DFT results

Within hybrid DFT (HSE06), Co3PtAl2 (space group Cm) is found to have an average DOS within approximately ±0.2 eV of the Fermi level of 0.270 states/eV per atom, a spin polarisation near the Fermi level of -7.62 % and a largest on-site spin moment of 1.912 μ_B.

Within optB88-vdW, TaMo2C2 (space group R-3m) is found to have an average DOS within approximately ±0.2 eV of the Fermi level of 0.490 states/eV per atom.

Pd₅Sn (space group C2/m) was studied in DFT (r2SCAN), where its average DOS within approximately ±0.2 eV of the Fermi level equals 0.543 states/eV per atom.

Ca₃Ag₂Al (space group P4/mmm) was studied in DFT (r2SCAN), where its average DOS within approximately ±0.2 eV of the Fermi level equals 0.621 states/eV per atom.